Calculations on a tin-for-aluminum substitution (next to 3 Al, 1 Hf and 12 Mn) in Al3HfMn8 in P3m1 (1 in 9) with r2SCAN meta-GGA (remark: doubtful: the cells may be in different spin or electronic states, so their differences needn't come from the stated change) yield a density of states within about 0.4 eV of the Fermi level of 0.850 states/eV per atom, a spin polarisation near the Fermi level of -3.81 %, a net spin moment of the cell of 24.16 μB and a largest spin moment on one atom of 2.942 μB.

Calculations on a (100)-oriented surface of Mg8Pd2Sn3 in Cmmm (8.7 Å film) with PET-OMat-S (machine-learned potential) yield a surface energy of 0.46 J/m2.

With HSE06 hybrid DFT, we obtain for a (001)-oriented surface of NbO4V in P2/c (7.5 Å film) an ionization potential of 6.33 eV.

Calculations on MgMn2Rh3 in P4/mmm with HSE06 hybrid DFT yield a density of states within about 0.4 eV of the Fermi level of 0.578 states/eV per atom, a spin polarisation near the Fermi level of 34.75 % and a largest spin moment on one atom of 4.212 μB.

Calculations on a (110)-oriented surface of Mo5Nb4Ti in P4/mmm (6.8 Å film) with r2SCAN meta-GGA yield a work function of 4.64 eV.

Calculations on a (010)-oriented surface of CaNi2P4 in Fddd (9.2 Å film) with DFT (PBEsol) yield a surface energy of 1.13 J/m2.

Calculations on a copper-for-cobalt substitution in CoMn7 in Fm-3m (1 in 4) with DFT (PBEsol) yield a density of states within about 0.4 eV of the Fermi level of 1.414 states/eV per atom.

With DFT (PBEsol), we obtain for a gallium-for-cobalt substitution in D019 Co3W in P6_3/mmc (16.7% Ga) a density of states within about 0.4 eV of the Fermi level of 0.873 states/eV per atom, a spin polarisation near the Fermi level of 2.03 %, a net spin moment of the cell of 0.679 μB and a largest spin moment on one atom of 0.383 μB.

Calculations on the (010) surface of Fr2N2Br in C2/m (9.9 Å film) with r2SCAN meta-GGA yield an ionization potential of 1.38 eV.

Calculations on a copper-for-molybdenum substitution in α-molybdenum diboride in P6/mmm (25% Cu) with HSE06 hybrid DFT yield a density of states within about 0.4 eV of the Fermi level of 0.319 states/eV per atom.

Calculations on a neutral antimony-on-arsenic antisite in AsLaSbY in R3m (28-atom cell) with HSE06 hybrid DFT yield a density of states within about 0.4 eV of the Fermi level of 0.096 states/eV per atom.

With r2SCAN meta-GGA, we obtain for a neutral silicon-on-palladium antisite (next to 4 Ge, 4 Ni, 4 Pd and 1 Si) in GeNi2Pd2Si in P4mm (24-atom cell) a density of states within about 0.4 eV of the Fermi level of 0.339 states/eV per atom.

With DFT (PBEsol), we obtain for Al5Ga3As6Sb2 in Cm (remark: doubtful: the gap is so narrow that the bands may be inverted) a hole mass (harmonic mean over directions) of 0.174 m_e.

Calculations on In substituting for Ga (site 2 of 3) in U2RuGa8 in P4/mmm (12.5% In) with DFT-LDA (remark: not the ground state) yield a density of states within about 0.4 eV of the Fermi level of 1.259 states/eV per atom, a spin polarisation near the Fermi level of 4.58 %, a net spin moment of the cell of 0.270 μB and a largest spin moment on one atom of 0.703 μB.

With MACE-MPA-0 (machine-learned potential), we obtain for AsBiPSn4 in P2_1/m (remark: doubtful: it relaxed to a cell whose proportions differ from the given one's by over 8%) a transverse speed of sound in a polycrystal of 1.480 km/s and an elastic Debye temperature of 165.1 K.

Calculations on a (10-10)-oriented surface of F6NiSn2 in P-3 (20.3 Å film) with HSE06 hybrid DFT yield a calculated band gap of 4.42 eV.

With r2SCAN+rVV10, we obtain for a sheet of NiC4N2H8O4 in C2/m (1 layer) (remark: doubtful) a hole mass (harmonic mean over directions) of 1.106 m_e.

With MS0, we obtain for a beryllium-for-cadmium substitution in chalcopyrite cadmium germanium arsenide (1 in 8) (remark: doubtful: it includes the strain energy of another functional's geometry) a substitution energy of 0.02 eV.

Calculations on a neutral silicon-site vacancy (next to 3 Ni, 6 Si and 1 Ti) in CoNi2Si10Ti2 in R-3m (45-atom cell, from the pure elements) with r2SCAN meta-GGA yield a formation energy of 1.79 eV.

With PET-OMat-S (machine-learned potential), we obtain for a neutral yttrium-on-gallium antisite in Al3CuGa2Y3 in P31m (27-atom cell, from the pure elements) a formation energy of 3.53 eV.

Calculations on Fe2Ga10HfTa in I4/mmm with AM05 yield a density of states within about 0.4 eV of the Fermi level of 0.441 states/eV per atom.

Calculations on a (100)-oriented surface of MoN3Zr2 in C2/m (5.7 Å film) with HSE06 hybrid DFT yield a work function of 3.08 eV.

Calculations on a gallium-for-silicon substitution in orthorhombic Pt3Si (1 in 8) with r2SCAN meta-GGA yield a density of states within about 0.4 eV of the Fermi level of 0.305 states/eV per atom.

With DFT (PBEsol), we obtain for Se5SrY4 in C2/m a volume of 24.1 Å³/atom.